First-principles data

crystal & space group & theory & result \\
\hline
SiO2 & P2_12_12_1 & r²SCAN & ε_STH − ε_VBM 2.16 eV; EST (hole) 0.72 eV \\
Al2TeO6 & P321 & r²SCAN & ε_STH − ε_VBM 1.92 eV; EST (hole) 0.75 eV \\
Na2BeSiSe4 & C2/c & r²SCAN & ε_STH − ε_VBM 1.46 eV; EST (hole) 0.53 eV \\
AgTaF6 & P4_2/mcm & r²SCAN & ε_STH − ε_VBM 2.71 eV; EST (hole) 1.30 eV \\
MgAs2O6 & Pbcn & r²SCAN & ε_STH − ε_VBM 2.48 eV; EST (hole) 0.91 eV; energy level above the VBM of a hole self-trapped on O 2.48 eV \\
Na4CuCl5 & C2/m & r²SCAN & ε_STH − ε_VBM 1.78 eV; EST (hole) 0.97 eV \\
La4Bi2O9 & P1 & r²SCAN & ε_STH − ε_VBM 1.76 eV; EST (hole) 0.76 eV; energy level above the VBM of a hole self-trapped on O 1.76 eV \\
Dy10TiSi9O34 & Cm & r²SCAN & ε_STH − ε_VBM 3.93 eV; EST (hole) 2.34 eV \\
In2TeS4 & I4/m & r²SCAN+rVV10 & ε_STH − ε_VBM 0.78 eV; EST (hole) 0.24 eV \\
PbMo2O5(SeO3)2 & P-1 & r²SCAN+rVV10 & ε_STH − ε_VBM 1.07 eV; EST (hole) 0.39 eV \\
Ba2Nb2TeO10 & Pbca & r²SCAN & ε_STH − ε_VBM 2.08 eV; EST (hole) 0.75 eV \\
Na3Zn4InF12 & Pmc2_1 & r²SCAN+rVV10 & ε_STH − ε_VBM 2.67 eV; EST (hole) 1.14 eV \\